We ran GFN1-xTB (tight binding) on SnSi3 in P3m1 (+0.8% biaxial strain in the (0001) plane) and found that its atomic volume is 24.4 Å³/atom. We ran MACE-MPA-0 (machine-learned potential) on ilmenite-type lithium metatantalate and found that its wavenumber of the lowest-lying optical phonon at the Brillouin zone centre (negative if imaginary) is 105.7 cm^-1.